Crystal	Case	Method	Distance from H to C (the nearest C among the neighbors of H and of its starting site) [Å]	Stretching force constant between H and C (the nearest C among the neighbors of H and of its starting site) [eV/Å²]	Distance from H to C (the 2nd to 3rd nearest C among the neighbors of H and of its starting site) [Å]	Stretching force constant between H and C (the 2nd to 3rd nearest C among the neighbors of H and of its starting site) [eV/Å²]	Distance from H to C (the 4th nearest C among the neighbors of H and of its starting site) [Å]	Stretching force constant between H and C (the 4th nearest C among the neighbors of H and of its starting site) [eV/Å²]
cubic diamond (carbon)	hydrogen at a substitutional site (H_C), neutral defect with 1 unpaired electron, hydrogen relaxed off-center	DFT-r2SCAN	1.08	28.9	1.96	0.4	1.99	1.1